formula & symmetry & system & theory & mean nearest-neighbor separation [Å] & vertical distance between the film's topmost and bottommost nuclei [Å] & shortest nearest-neighbor distance [Å] \\
\hline
AuCaSb & P6$_{3}$mc, hexagonal & (10-10) surface plane, 12.1 Å film & r2SCAN & 2.835 & 10.80 & 2.658 \\